## Ag(AsF6)2 (P-1)
r2SCAN+rVV10 and HSE06 results
largest ωLO among the polar modes: 786 cm⁻¹

## barium silver copper oxide (Ba4AgCuO6) (#63)
r²SCAN results
largest ωLO among the polar modes: 610 cm⁻¹